DFT results

Formula	Space group	Method	Excess enthalpy over a mechanical mixture of P63mc CdSe and P63mc HgSe [meV atom⁻¹]
trigonal CdHg5Se6	#157	vdW-DF2	-2.715